Computed values

CaCu2Se2 in P-3m1
functional: PBEsol
conduction-band effective mass: 0.10 m_e

LuSbCl6 in C2
functional: r2SCAN+D3(BJ)
conduction-band effective mass: 3.33 m_e

YSbS3 in P2_1/m
functional: PBEsol
conduction-band effective mass: 0.73 m_e

Cs2B2ZrO6 in R-3m
functional: mBJ
remark: doubtful
conduction-band effective mass: 1.74 m_e

BeCu2Cl4 in I-42m
functional: LDA
conduction-band effective mass: 0.35 m_e

Ag6N2O6SeS in R3
functional: HLE17
conduction-band effective mass: 0.52 m_e

BaIn2O4 in I4_1/amd
functional: HSE06
conduction-band effective mass: 0.32 m_e

K2CsI2Br in Immm
functional: PBEsol
conduction-band effective mass: 0.35 m_e